compound & space group & case & theory & result \\
\hline
U$_2$N$_2$BrCl & P4mm & - & DFT-r2SCAN & mass per unit volume 8.87 g/cm^3; E$_{hull}$ (compound itself excluded from the hull) -2 meV/atom; cohesive energy 5.79 eV per atom; Fermi-level density of states 0.21 per eV per atom \\
CdP$_2$O$_6$ & I$\bar{4}$ & - & DFT-r2SCAN & magnetization M 0.00 μ_B/atom \\
MgY$_2$Ge$_2$ & P4/mbm & - & DFT-r2SCAN & magnetization M 0.00 μ_B/atom \\
ThSiO4 & I41/amd & (100) surface & r²SCAN+rVV10 & IE (semilocal DFT) 7.54 eV; depth of the conduction band minimum below the vacuum level in semilocal DFT 1.92 eV \\
Au$_2$La & Imma & (011) face & r²SCAN+rVV10 & work function 3.26 eV \\
Pt$_4$UTh & P4/nmm & - & DFT-r2SCAN & E$_{form}$ -1.14 eV per atom \\
Ruddlesden-Popper Ba2ZrO4 & I4/mmm & - & DFT-r2SCAN & mass per unit volume 6.02 g/cm^3; E$_{hull}$ (compound itself excluded from the hull) -9 meV/atom; cohesive energy 6.40 eV per atom \\
Pd$_2$SBr$_2$ & I4$_1$/amd & - & DFT-PBEsol & E$_{form}$ -0.34 eV per atom \\
CdI2-type VI$_2$ & P$\bar{3}$m1 & - & r²SCAN+rVV10 & cell volume per atom 31.9 Å³ per atom \\
La$_8$Ca$_3$N$_9$H$_2$ & C2/m & (001) face, same facet, different termination & r²SCAN+rVV10 & work function 2.31 eV \\
BiSbBr$_6$ & R3 & - & HSE06+D3 & calculated bandgap energy 3.13 eV \\
GaSb grown in a hydrogen ambient (10^−3 bar, 520 °C, anion share 0) with Ge at a doping level of 10^20.45 cm⁻³ and given a post-growth anneal at 350 °C & - & - & VASP (PBEsol with hybrid band edges) & log10 of the free hole concentration p in cm⁻³ 20.22; base-10 logarithm of the equilibrium solubility in cm⁻³ 20.27; supersaturation in energy terms 0.0443 eV \\